Calculated properties

Hf3ZrN4 (Imm2, No. 44), (100)-oriented surface, 6.2 Å thick film by PET-OMat-S (machine-learned potential) -> surface energy 1.88 J/m²
GeSiN2O (Cc, No. 9), (010)-oriented surface, 11.2 Å thick film by DFT (LDA) -> surface energy 2.08 J/m²